We ran r²SCAN with HSE06 band edges on the H interstitial (Hᵢ) in cubic PoO₂ (space group Fm3̄m) (at the defect's most favorable μ limit) and found that its midgap formation energy is 0.26 eV. We ran r²SCAN with HSE06 band edges on Si on C's site in Sc4C3 (space group I-43d) (in the growth that favours it most) and found that its midgap formation energy is 2.07 eV. We ran r²SCAN+rVV10 on monoclinic TiIrSe₄ (space group C2/m) and found that its E_exfol is 23.0 meV Å⁻², its per-atom exfoliation energy is 80 meV/atom, its N(EF) of the monolayer is 0.62 per eV per atom, its work function of the layer is 5.41 eV and its layer thickness z_max − z_min from atomic coordinates is 3.16 angstrom. When the (121) face of tetragonal MnNi₄ (space group I4/m) (MnNi₄-terminated, with MnNi₄ beneath) is calculated with r2SCAN, the direction-averaged surface stress (tensile positive) is 2.0 N/m. We ran r²SCAN+rVV10 with HSE06 band edges on a Te vacancy defect (Vac_Te) in tetragonal Ag₂GaAlTe₄ (space group I4̄) and found that its zero-phonon line (ZPL) for electron capture at q = +2 is 0.95 eV, its Franck–Condon relaxation energy on electron trapping by the +2 charge state is 0.63 eV, its mean phonon energy of the q → q − 1 electron-capture transition with q = +2 is 9 meV, its lower bound on the electron–phonon coupling strength (Huang–Rhys S) for electron capture at defect charge +2 is 71.3 and its classical barrier for electron capture by multiphonon emission at a center of charge +2 is 0.04 eV. We ran HSE06 on a P antisite on the Zn site (P_Zn) in rhombohedral KZn₄P₃ (space group R3̄m) (direct coordinates 0 0 0.41, Wyckoff symbol 6c) and found that its transition level (3+/1+) above Ev is 0.18 eV and its transition level (3+/1+) below Ec is 1.01 eV. We ran HSE06 on the (01-12) surface of Cu2NiMn3O8 (space group R-3m) (ending in half a plane of Cu over Mn2O4, from the bulk band edges) and found that its electron affinity (EA) is 4.7 eV. We ran r²SCAN+U on the (112̄) face of monoclinic CaTiF₅ (space group C2/c) (F-terminated, with F and F beneath) and found that its surface formation energy is 0.5 J m-2. We ran r2SCAN on the (011̄2) face of rhombohedral Ni₃AuSi₆ (space group R3̄m) (Si-terminated, with Si and NiSi beneath) and found that its surface formation energy is 1.3 J m-2. When O on the As site (O_As) in monoclinic Ca₆Sb₂AsP (space group P2₁/c) (at the defect's most favorable μ limit) is calculated with r²SCAN+rVV10 with HSE06 band edges (remark: further charges may be stable), the E_f(q = +1, EF = E_VBM) is 0.56 eV and the E_f(q = -1, EF = E_VBM) is 4.46 eV. We ran r²SCAN with HSE06 band edges on Cl on O's site in Ba3Sr4O7 (space group Immm) (site 4j at 0.5 0 0.36) and found that its donor level (1+/0) above Ev is 3.85 eV and its donor level (1+/0) below Ec is 0.00 eV. When F on the O site (F_O) in rhombohedral Sr₇Hf(BO₃)₆ (space group R3̄) (18f (0.01, 0.74, 0.8)) is calculated with r²SCAN with HSE06 band edges (remark: further charges may be stable), the transition level (1+/1−) above Ev is 4.75 eV and the transition level (1+/1−) below Ec is 1.38 eV. We ran r2SCAN on the (100) face of tetragonal LaMnSiN (space group P4/nmm) (LaMnSiN-terminated, with LaMnSiN beneath) and found that its surface formation energy is 1.6 J m-2. When the (100) face of tetragonal Zr₅BN₄ (space group I4/m) (terminated by half a layer of ZrN, with ZrB beneath and, on the other side, terminated by half a layer of ZrN, with ZrN, ZrN and ZrN beneath) is calculated with r2SCAN, the averaged surface energy E_surf is 2.10 J m-2 and the mean surface stress (fxx + fyy)/2 (tension positive) is 1.8 N/m. When a Se vacancy defect (Vac_Se) in orthorhombic CdBeSe₂ (space group Pna2₁) (4a site at (0.11, 0.15, 0.6)) is calculated with r²SCAN with HSE06 band edges, the zero-phonon line energy E_ZPL for capture of a hole by the defect with charge +1 is 1.46 eV, the E_rel (h⁺ capture at q = +1) is 1.24 eV, the average phonon energy for hole capture in charge state +1 is 12 meV, the HR factor S, lower limit (h⁺ capture, charge state +1) is 100.5 and the ΔEb (classical, nonradiative hole capture, q = +1) is 0.01 eV. We ran r2SCAN on the (101̄0) face of trigonal GaGeO₃ (space group P3̄1m) (GaO₂-terminated, with Ge₂O₂ beneath) and found that its position of filled surface states above the valence band edge is 0.12 eV and its direction-averaged surface stress (tensile positive) is 1.7 N/m. We ran r²SCAN with HSE06 band edges on Al on the C site (Al_C) in monoclinic Y₄C₇ (space group P2₁/c) (crystallographic site 4e, x/a = 0.3, y/b = 0.65, z/c = 0.24) and found that its emission linewidth at 300 K for electron capture by the 0 charge state is 0.35 eV. When the (100) face of orthorhombic SrHgGeSe₄ (space group Ama2) (terminated by half a layer of Sr, with Se beneath, from the bulk band edges) is calculated with r²SCAN+rVV10, the electron affinity (EA) is 3.2 eV. We ran r2SCAN on the (110) face of beta-Ti₃Au (space group Pm3̄n) (Ti-terminated, with Ti and Ti beneath) and found that its electron work function is 3.4 eV. When a Sr vacancy defect (Vac_Sr) in orthorhombic Sr₂ZnP₂ (space group Cmc2₁) (at (0, 0.03, 0) on Wyckoff site 4a, growth optimized to form this defect) is calculated with r²SCAN+rVV10 with HSE06 band edges, the midgap formation energy is 1.78 eV. When a dilute Ag solute in Ta2Si (space group I4/mcm) is calculated with r2SCAN (remark: it replaces Si; with a chemical potential of -1.64 eV for the replaced atom), the enthalpy of solution from the pure element is 1.69 eV. When the (001) surface of BiMgO3 (space group P21/c) (ending in MgO over MgO, from the bulk band edges) is calculated with HSE06, the electron affinity (EA) is 4.2 eV. We ran r2SCAN on the (101) face of tetragonal KNaEuNbO₅ (space group P4/nmm) (terminated by half a layer of Na, with 2 O beneath) and found that its outward shift δz of outer Na atoms with respect to mid-slab is -0.18 angstrom. We ran HSE06 on the (101̄) face of monoclinic BaAg₂SnSe₂S₂ (space group C2) (SeS-terminated, with Ag beneath, from the bulk band edges) and found that its electron affinity (EA) is 4.0 eV.